Calculated properties

r2SCAN+rVV10 run on one Ru atom on free-standing monolayer 1T-PtS2 with two S vacancies, one in each face and as close as they can be (remark: this method missed its lab check; the empty opening is metastable; a lower state that displaces an atom of the sheet isn't counted) finished: Eb at the lowest-energy site, relative to the free atom (positive = bound) = 4.98 eV, most favourable site energy per Ru atom relative to bulk Ru = 1.70 eV, most favourable site energy, adatom on the perfect sheet taken as zero = -1.77 eV
RPBE//rev-vdW-DF2 run on PF3 adsorbed on the Al/Rh termination of RhAl(110) (remark: the same calculation in rev-vdW-DF2 missed its lab check) finished: energy of adsorption (negative = exothermic) = -1.19 eV, ΔEf (vs. HF(g), PH3(g), H2(g)) = -2.21 eV
r2SCAN with half a core hole run on InGaZnO4 with an amorphous structure, O atom (neighbours Ga at 1.79 Å (which has 4 O), In at 2.02 Å (5 O)), pristine, quenched model 8, 1 eV broadening, energies calibrated against the measured ZnO peak (remark: not checked against measurements; a learned potential made the glass) finished: absolute height of the 1st of 2 peaks in the oxygen K-edge absorption spectrum = 1.28 Mb, peak absorption cross section at the oxygen K edge (2nd peak out of 2) = 0.54 Mb
ωB97M-V//PBE0-D3(BJ) run on gas-phase reaction CoCp(cod) + H2 → CoH(cod) + CpH, cod: 1,5-cyclooctadiene (remark: not checked against measurements; spin-contaminated; the products need a change of spin; oxidative addition wasn't searched) finished: single-step enthalpy of the transition state relative to separated reactants at 298 K = 232.9 kJ mol⁻¹, single-step activation free energy from separated reactants at 298 K and 1 bar = 264 kJ mol⁻¹, single-step activation free energy from separated reactants at 500 K and 1 bar = 287 kJ mol⁻¹, single-step activation free energy from separated reactants at 700 K and 1 bar = 310 kJ mol⁻¹
transition-state theory on rev-vdW-DF2//r2SCAN+rVV10 run on biaxially strained Cl-covered Si(001)-(2×1), ε = −1.5%, reaction GeH4(g) + Cl* → H* + GeH3Cl(g) (exchange with a surface group; the two bonds swap partners) at a surface Si atom, 2.29 nm² surface cell (remark: not checked against measurements) finished: log10 of the gas-surface reaction rate in s⁻¹ per free site at a reactant gas pressure of 1 Torr and 400 °C = -8.3, log10 of the gas-surface reaction rate in s⁻¹ per free site at a reactant gas pressure of 1 Torr and 600 °C = -5.7, log10 of the gas-surface reaction rate in s⁻¹ per free site at a reactant gas pressure of 1 Torr and 800 °C = -3.9, log10 of the gas-surface reaction rate in s⁻¹ per free site at a reactant gas pressure of 1 Torr and 1000 °C = -2.7
transition-state theory on r2SCAN+rVV10 run on pristine Cu(111), reaction Si2Cl6 → Si2Cl5* + Cl*, 0.88 nm² surface unit cell, gas-phase pressure of 10 Pa (remark: this method missed its lab check on sticking probabilities; a lower, reacted state exists) finished: log10 of the site-normalized net reaction rate in s⁻¹ at 150 °C, with competing channels neglected = -1.0, log10 of the site-normalized net reaction rate in s⁻¹ at 250 °C, with competing channels neglected = -0.9, log10 of the site-normalized net reaction rate in s⁻¹ at 350 °C, with competing channels neglected = -0.8, log10 of the site-normalized net reaction rate in s⁻¹ at 450 °C, with competing channels neglected = -0.7
scalar-relativistic Hartree-Fock run on H–Ti pair (neutral atoms, isolated), zero of energy at infinitely separated atoms, lowest electronic state obtained (remark: not checked against measurements) finished: potential energy of interaction with the atoms 1.2 Å apart = 2.228 eV, potential energy of interaction with the atoms 1.3 Å apart = 0.783 eV, potential energy of interaction with the atoms 1.4 Å apart = -0.229 eV
rev-vdW-DF2 run on reaction Ru(acac)* + O* → Ru(CH3C(O)CHC(CH2)O)* + OH* on Ru(0001), acac: acetylacetonate finished: length of the breaking C-H bond in the transition state = 1.55 Å, dTS(H-O), forming bond = 1.13 Å, imaginary frequency of the transition state (magnitude, rigid slab) = 787 cm⁻¹, transition-state net Bader charge of the adsorbate = -0.88 e, ZPE difference between transition state and initial state = -0.16 eV
RPBE//r2SCAN+rVV10 run on initially bare amorphous HfO2, after adsorbing 7.5 HBr per nm², reaction HBr(g) → HBr(surface, split or whole), 1.20 nm² cell (remark: not checked against measurements; a rebuilt layer, which a real surface needn't reach; one patch of a glass that a learned potential made) finished: average ΔE of reaction over the coverage range from zero to the present coverage = -0.65 eV, coverage-averaged reaction energy, 5.0 nm⁻² → this coverage = -0.30 eV
HSE run on α-quartz SiO2 [P3221], Re on Si's site, net spin 4 μB at charge -1 and 3 μB at charge -2, in a metastable form at charge -2 (remark: the spin is unsure; such values missed their lab check) finished: relaxation energy in charge state -1, from the equilibrium geometry of charge state -2 = 2.88 eV, relaxation energy in charge state -2, from the equilibrium geometry of charge state -1 = 1.23 eV
RPBE//rev-vdW-DF2 run on N2H4 adsorbed on Rh(111) precovered with 4.0 Cl per nm², 1.01 nm² cell (remark: the same calculation in rev-vdW-DF2 missed its lab check on clean surfaces) finished: energy of adsorption (negative = exothermic) = -0.59 eV, change in adsorbate binding energy from the clean surface (positive = weakened, negative = strengthened) = 0.01 eV
RPBE//r2SCAN+rVV10 run on fluorinated alpha-Al2O3(0001), 15.3 F/nm², ligand transfer F* + BCl3 → Cl* + BFCl2, which hands Cl to a top Al atom (originally bonded to 3 O and 3 F), 1.37 nm² surface cell (remark: not checked against measurements; a surface atom is also pulled from its site; the product has a lower form) finished: net reaction energy including product desorption, relative to the separated reactants = 1.42 eV, energy of the desorbed gaseous product relative to its adsorbed state = -0.27 eV
binary-encounter-Bethe (BEB) theory on Hartree-Fock orbitals with an ωB97M-V threshold run on gaseous TaH5, name: tantalum pentahydride (remark: not checked against measurements; Hartree-Fock's electronic state may differ from DFT's) finished: Maxwellian EII rate coefficient at kT_e = 2 eV = 2e-16 m³/s, Maxwellian EII rate coefficient at kT_e = 3 eV = 1.8e-15 m³/s, Maxwellian EII rate coefficient at kT_e = 5 eV = 1.2e-14 m³/s, Maxwellian EII rate coefficient at kT_e = 10 eV = 6e-14 m³/s
r²SCAN run on B4 ZnO, N-for-O substitution finished: net atomic charge of N from Bader analysis, defect charge state +1 = -1.19 e, net atomic charge of N from Bader analysis, defect charge state 0 = -1.30 e, net atomic charge of N from Bader analysis, defect charge state -1 = -1.54 e
rev-vdW-DF2 run on Hf(MeCp)2Me(OMe) adsorbed on W(110), with half a layer of O in threefold hollows (2×1), adsorbed as the whole molecule, 0.59 per square nanometre (remark: at best metastable, as a reacted form is lower in r2SCAN+rVV10) finished: shortest C-W bond length between adsorbate and surface = 2.34 Å
DFT-LDA run on wurtzite Zn0.67Mg0.33O with Hf on 4.17% of the cation sites and compensating vacancies on 4.17% of the cation sites, stress-free, one quasi-random Zn28Mg16Hf2O48 cell (remark: the same calculation in r2SCAN+rVV10 missed its lab check) finished: ε∞,⊥ = 3.89, ion-clamped dielectric constant parallel to c = 4.02
GGA-PBEsol run on supported Ag_5 cluster on a single layer of MoS2, most stable structure located, not reacted with the substrate (remark: the same calculation in r2SCAN+rVV10 missed its lab check) finished: per-atom dissociation energy of the supported cluster into isolated adatoms = 0.95 eV, E_(N−1) + E1 − EN (adsorbed clusters and isolated adatom) = 1.27 eV, energy per atom relative to the bulk metal = 1.31 eV, average binding energy per atom of the supported cluster, free-atom reference (positive = bound) = 1.78 eV, reaction energy for dissociation into adsorbed fragments of 3 and 2 atoms = 1.49 eV
HSE06 on r2SCAN geometries run on amorphous multicomponent oxide with In, Ga and Zn cations in a mole ratio of 3:1:2, In atom (bonded to 5 O; 3.54 Å from the defect) at an O vacancy (charge 0; the missing O was bonded to 1 In, 1 Ga and 2 Zn; nearest metals Ga at 1.8 Å, Zn at 1.9 Å, Zn at 2.4 Å, In at 2.5 Å and In at 3.4 Å) (remark: such values missed their lab check, which had only other elements; a learned potential made the glass) finished: indium-115 quadrupolar coupling C_Q = 215 MHz
RPBE-D3//r2SCAN+rVV10 run on AlMe2Cl adsorbed on AlN(0001), with three F for every four top Al atoms, adsorbed as the whole molecule, 1.00 per square nanometre (remark: not checked against measurements; the slab has an unscreened polarization field; counts from the monomer, though the vapour can be largely dimers; at best metastable, as a reacted form is lower in r2SCAN+rVV10; a bond of the surface opens) finished: adsorption energy, defined as E(adsorbate/surface) − E(surface) − E(free adsorbate) = -2.81 eV
r2SCAN+rVV10 run on H2O2 on TiN(111) with θ(O) = 1 ML in the next N lattice positions and θ(H) = 1/3 ML on top of the O, adsorbed as the whole molecule, 1.08 per square nanometre (remark: an idealized termination; at best metastable, as a reacted form is lower in r2SCAN+rVV10) finished: net Bader charge of the adsorbate = -0.02 e, adsorption-induced work function change = 1.01 eV
r2SCAN+rVV10 run on initially bare CoSi2(111), ending in a Si-Co-Si trilayer, after adsorbing 12.8 F per nm², reaction 1/2 F2(g) → F(surface), 1.10 nm² surface cell (remark: not checked against measurements; a rebuilt layer, which a real surface needn't reach) finished: average ΔE of reaction over the coverage range from zero to the present coverage = -4.29 eV, coverage-averaged reaction energy, 8.2 nm⁻² → this coverage = -3.99 eV
r²SCAN run on 4H-SiC [P63mc], F on C's site, 4H polytype, charge +1, on the C site with 4 Si at 1.89 Å, atom: C with 4 Si at 1.86 to 1.91 Å, 3.2 Å from the defect finished: ground-state Bader charge of C = -2.71 e, defect-induced change in the Bader charge on carbon = 0.02 e
optB88-vdW//rev-vdW-DF2 run on H atom transfer from adsorbed CH3CHCHC to the Al-terminated θ-CuAl2(001) surface, leaving CH3CCHC* (remark: the same calculation in rev-vdW-DF2 missed its lab check) finished: reaction barrier measured from the adsorbed reactant = 1.33 eV
r2SCAN+rVV10 run on Lu in place of Ga at the 180° domain wall on (10-10) in wurtzite GaN, the zigzag inversion boundary IDB*, charge 0, one defect per 99 Å² of wall, wall moving held flat (remark: not checked against measurements) finished: activation energy of the single wall step that crosses the defect, taken in the easier direction = 3.352 eV, energy barrier for the domain wall to step through the defect in the harder direction = 3.501 eV, highest overall energy barrier for domain-wall motion past the defect in the easier direction = 3.535 eV, overall energy barrier for the domain wall to pass the defect, harder direction = 3.555 eV, ΔE‡ for motion of the undefected domain wall, same area of wall = 3.439 eV